{"compound": "V2Ni3Pd", "space_group": "Pmm2", "method": "SevenNet-0 (machine-learned potential)", "bulk modulus [GPa]": 201}
{"compound": "KAsS2", "space_group": "P-3m1", "method": "HSE06 hybrid DFT", "bulk modulus [GPa]": 49}
{"compound": "Mg2SnGeN4", "space_group": "Pc", "method": "PET-OMAD-S+D3(BJ) (machine-learned potential)", "bulk modulus [GPa]": 145}
{"compound": "YGa2AlN4", "space_group": "Pmm2", "method": "SevenNet-0 (machine-learned potential)", "bulk modulus [GPa]": 141}
{"compound": "Mg3Au2Cu", "space_group": "Cmmm", "method": "HSE06 hybrid DFT", "bulk modulus [GPa]": 79}
{"compound": "Ba2Ru4Ge2AsP", "space_group": "Amm2", "method": "HSE06 hybrid DFT", "bulk modulus [GPa]": 74}
{"compound": "Ti2VSi2Ge", "space_group": "Cmmm", "method": "DFT (PBEsol)", "bulk modulus [GPa]": 148}
{"compound": "PbGe3", "space_group": "P-4m2", "method": "DFT (PBEsol)", "bulk modulus [GPa]": 51}
{"compound": "Sn4CdTe5", "space_group": "I4/m", "method": "HSE06 hybrid DFT", "bulk modulus [GPa]": 44}
{"compound": "AlB4P3As2", "space_group": "R3m", "method": "GFN1-xTB (tight binding)", "bulk modulus [GPa]": 127}
{"compound": "LiZnAs", "space_group": "F-43m", "system": "on the lattice of LiZnP", "method": "PET-OMat-S+D3(BJ) (machine-learned potential)", "bulk modulus [GPa]": 106}
{"compound": "Cs2CdSnBr6", "space_group": "Fm-3m", "method": "PET-OMat-S (machine-learned potential)", "bulk modulus [GPa]": 22}
{"compound": "B2NP", "space_group": "R3m", "method": "HSE06 hybrid DFT", "bulk modulus [GPa]": 234}
{"compound": "CrIr5", "space_group": "P-62m", "method": "SevenNet-l3i5 (machine-learned potential)", "bulk modulus [GPa]": 328}
{"compound": "Ag2ZnAsS4", "space_group": "I-42m", "method": "PET-OMAD-S (machine-learned potential)", "bulk modulus [GPa]": 66}
{"compound": "Mg4SnSiO8", "space_group": "F-43m", "method": "DFT (PBEsol)", "bulk modulus [GPa]": 160}